{"formula": "h-MgO", "sg": "P63/mmc", "case": "at 16 GPa", "xc": "PBE0@PBE", "calculated minimum direct band gap [eV]": 6.293, "lab value": "MgO (Fm-3m) at ambient pressure: band gap 7.77 eV"}